a-SiBCN containing 8 at.% H (Si28B24N54C8H10 cell), reaction Si-N + NH3 → Si-NH2 + H-N of one molecule with one Si-N bond, one typical bond, r = 1.75 Å, θ(Si–N–Si) = 99°/125° to it, nearest neighbors of attacked Si: 4 N, of leaving N: 3 Si; r²SCAN+rVV10 (remark: the glass is a bond-switching model; this glass's gap and easiest reactions may be those of defects); zero-point correction to the energy of the molecule beside the bond before it reacts (relative to the free gas and the empty glass): 0.05 eV
hydrogenated amorphous silicon carbide (SiC:H) with 42% H (modelled as Si40C44H60), reaction Si-C + NH3 → Si-NH2 + H-C of one molecule with one Si-C bond, at one 1.88 Å bond picked as typical, with the attacked Si bonded to 4 C, and the leaving C to 2 H and 2 Si at angles of 107°, 108° and 111° to the bond; r²SCAN+rVV10 (remark: the glass is a bond-switching model); zero-point correction to the energy of the molecule beside the bond before it reacts (relative to the free gas and the empty glass): 0.05 eV; zero-point correction to the transition-state energy (relative to the free gas and the empty glass): 0.08 eV; zero-point correction to the reaction energy (from the free gas and the empty glass): 0.14 eV